DFT results

crystal & symmetry & functional & density of states within about 0.4 eV of the Fermi level [states/eV per atom] \\
\hline
V7Co & Im-3m & BEEF-vdW & 1.367 \\